Computed values

According to transition-state theory on optB88-vdW//r2SCAN+rVV10 (no better than guessing on published processes), the initial uptake of triisobutylaluminium with no inhibitor on bare W(110) vs. amorphous Si3N4 (4.3 nm⁻² NH2, 4.3 nm⁻² NH) (precursor at 10 Pa) (remark: r2SCAN+rVV10 missed its lab check on sticking probabilities; first steps on ideal surfaces, not a film's selectivity; one patch of a glass that a learned potential made; the limits are for a further step that takes 1 s or no time; the slab has a lower form; this approach missed its lab check on selectivity; uptake on Si3N4 is rough; uptake on W(110) may be too high) has a lower limit of log_10[R_uptake(W(110))/R_uptake(Si3N4)] at 350 °C of 0.0 and a log10(uptake rate on W(110) / uptake rate on Si3N4) at 350 °C, upper limit of 2.2.